First-principles data

Formula; Space group; System; Functional; Remark; Result
SnSi4C5; No. 44; (001) biaxial strain, ε = -0.5%; mBJ; -; hole effective mass (harmonic mean over directions) 0.633 m_0
SnSiO4; No. 65; -; PBE+U; -; hole effective mass (harmonic mean over directions) 1.433 m_0
GaAl3O6; No. 146; -; DFT-PBE; doubtful; hole effective mass (harmonic mean over directions) 1.766 m_0
MgZn5O6; P3m1; on the lattice of CdZn5O6; DFT-PBE; -; hole effective mass (harmonic mean over directions) 0.537 m_0
LiHgPO4; No. 62; -; DFT (r2SCAN); -; hole effective mass (harmonic mean over directions) 1.785 m_0
orthorhombic perovskite barium titanate; -; (010) biaxial strain, ε = -1.5%; DFT-PBEsol; -; "hole effective mass (harmonic mean over directions) 1.199 m_0; strain energy E_s 6.684 meV per atom; direction-averaged in-plane stress σ_ip (positive for tension) -5.500 GPa"
Li2TaNbO6; No. 148; -; DFT-PBE; -; hole effective mass (harmonic mean over directions) 1.633 m_0
SiGe; No. 160; -; optB88-vdW; -; hole effective mass (harmonic mean over directions) 0.153 m_0
MgCd5Se3Te3; No. 156; [0001] axis strained uniaxially by -0.5%; DFT-PBEsol; -; "hole effective mass (harmonic mean over directions) 0.180 m_0; strain energy E_s 0.165 meV per atom; longitudinal stress in uniaxial tension (+) or compression (−) -0.260 GPa"
NaTaO3; R-3; -; RPBE; doubtful; hole effective mass (harmonic mean over directions) 2.496 m_0
GeSi11; No. 25; [010] axis strained uniaxially by +2%; DFT (LDA); doubtful: the gap is so narrow that the bands may be inverted; hole effective mass (harmonic mean over directions) 0.213 m_0
SbFeO3; R3m; -1.5% uniaxial strain along [0001]; r2SCAN+rVV10; -; "hole effective mass (harmonic mean over directions) 1.446 m_0; largest on-site spin moment 3.969 μB"
HfWO5; No. 107; -; DFT-PBEsol; doubtful; hole effective mass (harmonic mean over directions) 1.552 m_0
B4N3As; No. 187; using the B4N3P cell parameters; rev-vdW-DF2; doubtful: the gap is so narrow that the bands may be inverted; hole effective mass (harmonic mean over directions) 0.420 m_0
CaS2; I4/mmm; -; DFT (LDA); -; hole effective mass (harmonic mean over directions) 0.720 m_0
α-tungsten trioxide; No. 129; (001) biaxial strain, ε = -3%; DFT (LDA); doubtful; hole effective mass (harmonic mean over directions) 1.551 m_0
GaAl2P3; No. 9; +3.6% biaxial strain parallel to (010), zero out-of-plane strain; DFT (LDA); -; hole effective mass (harmonic mean over directions) 0.262 m_0
H2Sb2TiO6; No. 164; using the H2Sb2ZrO6 cell parameters; LDA+U; -; hole effective mass (harmonic mean over directions) 2.441 m_0
CaSc2ZrO6; No. 123; -; DFT-PBEsol; doubtful; hole effective mass (harmonic mean over directions) 0.905 m_0
In2O3; Pbcn; +2.25% shear strain between [010] and [100]; BLYP; doubtful; hole effective mass (harmonic mean over directions) 2.503 m_0
Al4As3Sb; No. 160; (10-10) biaxial strain, ε = +3.6%; DFT-PBE; -; hole effective mass (harmonic mean over directions) 0.220 m_0
high-temperature tetragonal niobium oxyphosphate; -; +6.75% shear deformation between [001] and [100]; DFT-PBEsol; -; hole effective mass (harmonic mean over directions) 2.187 m_0
Ge3Si; No. 166; -; DFT-PBE; doubtful: the gap is so narrow that the bands may be inverted; hole effective mass (harmonic mean over directions) 0.053 m_0
LaLuAl2O6; No. 164; (11-20) biaxial strain, ε = +1.5%; DFT-PBE; -; "hole effective mass (harmonic mean over directions) 1.900 m_0; strain energy E_s 3.535 meV per atom; direction-averaged in-plane stress σ_ip (positive for tension) 3.092 GPa"
cadmium chloride; No. 166; (0001) biaxial strain, ε = +3%; revPBE+D3(BJ); doubtful; hole effective mass (harmonic mean over directions) 1.327 m_0
NaAgTaNbO6; R3; -; DFT-PBEsol; doubtful; hole effective mass (harmonic mean over directions) 2.242 m_0
GeSi4C5; No. 156; -; GFN1-xTB (tight binding); -; hole effective mass (harmonic mean over directions) 0.878 m_0
indium monoselenide; -; atomically thin sheet, uniaxially strained in-plane by +2.4%, normal to a shortest lattice vector; DFT-PBEsol; doubtful; hole effective mass (harmonic mean over directions) 2.956 m_0
Sr2SnZrO6; Pmm2; at 12 GPa; DFT-PBEsol; doubtful; hole effective mass (harmonic mean over directions) 1.242 m_0
SrCaTi2O6; No. 121; -3.6% biaxial strain parallel to (001), zero out-of-plane strain; r2SCAN+D3(BJ)-ATM; -; "hole effective mass (harmonic mean over directions) 0.931 m_0; strain energy E_s 42.47 meV per atom; direction-averaged in-plane stress σ_ip (positive for tension) -17.89 GPa"
Mg4SnZnO6; P2/m; at 4 GPa; PBEsol+D3(BJ); -; hole effective mass (harmonic mean over directions) 1.616 m_0
CdMgSSe; No. 156; 4 GPa; DFT-PBEsol; -; hole effective mass (harmonic mean over directions) 0.371 m_0